* B2 RhAl (space group Pm-3m): DFT-r2SCAN density of states within about 0.2 eV of the Fermi energy 0.241 states/eV per atom, mean Fermi velocity ⟨vF⟩ 6.106 10⁵ m/s
* HfNb2CN2 (space group P3m1): SevenNet-0 (machine-learned potential) softest optical mode frequency at q = 0 (negative if unstable) 90.76 1/cm
* NbMoN2 (space group R-3m): SevenNet-0 (machine-learned potential) (remark: doubtful: it relaxed to a cell whose proportions differ from the given one's by over 8%) volume 10.5 Å³ per atom
* ZrSn3S8 (space group R-3m), (0001) plane strained biaxially by +0.75%: DFT-PBE volume 24.8 Å³ per atom
* ordered Sc0.5In0.5N (space group Imma): DFT-r2SCAN me* 0.16 m_0
* GaB3N3P (space group Pmm2): HSE06@PBE calculated E_gap 2.61 eV
* PtCu3As2 (space group P-4m2): MACE-MPA-0 (machine-learned potential) Voigt–Reuss–Hill shear modulus 10.13 GPa, polycrystalline Young's modulus (Hill) 29.52 GPa, elastic stiffness c11 138.2 GPa, elastic stiffness c12 88.53 GPa, elastic stiffness c13 98.32 GPa, elastic stiffness c33 174.3 GPa
* HfZrS4 (space group P-3m1), +1.5% biaxial strain in the (0001) plane: PBE+D3(BJ) lattice strain Δd/d0 of the (0001) planes -0.614 %